Computed values

compound; symmetry; case; method; result
KAlRu2O6; Imm2; -0.5% biaxial strain in the (001) plane; DFT (PBEsol); computed VBM–CBM gap 0.00 eV
tetragonal AlMn2ScAs; I4mm, No. 107; fixed GdMn2AlAs cell; DFT (PBEsol); "mean nearest-neighbor separation 2.547 Å; Sc-site bond length averaged over the 16 nearest neighbours 3.178 Å"
Mg5Pb; R32; -; DFT (PBEsol); volume 23.3 Å³/atom
orthorhombic indium antimonide; Immm, No. 71; ε_biax = -1.5% in the (100) plane; PET-OMAD-S (machine-learned potential); "elastic strain energy 3.481 meV atom⁻¹; mean in-plane stress (negative in compression) -1.416 GPa"